Calculated properties

| crystal | case | functional | clamped-ion piezoelectric coefficient e33 [C m⁻²] | e33, ionic part [C m⁻²] | clamped-ion C33 [GPa] |
|---|---|---|---|---|---|
| wurtzite Al0.75Sc0.25N with Ca on 8.33% of the cation sites and Ti on 8.33% of the cation sites | stress-free, one quasi-random Al28Sc12Ti4Ca4N48 cell, single domain | r²SCAN+rVV10 | -0.54 | 2.92 | 351 |
| polar Pca2₁ phase of Hf0.5Zr0.5O2 with 6.25 cat.% Be and compensating vacancies on 3.12% of O sites | stress-free, one quasi-random Hf15Zr15Be2O62 cell, single domain, axis 1 the long one and 3 along the polarization as counted from fluorite | r²SCAN+rVV10 | 0.49 | -1.08 | 447 |
| polar orthorhombic (Pca21) Hf0.5Zr0.5O2 with Sr on 3.12% of the cation sites and compensating vacancies on 1.56% of the O sites | (111) film at -1% biaxial strain, one quasi-random Zr16Hf15SrO63 cell, single domain, axis 1 the long one and 3 along the polarization as counted from fluorite | r²SCAN+rVV10 | 0.60 | -2.31 | 436 |
| wurtzite Al0.83Sc0.17N with La on 2.08% of the cation sites | stress-free, one quasi-random Al39Sc8LaN48 cell, single domain | r²SCAN+rVV10 | -0.52 | 2.47 | 405 |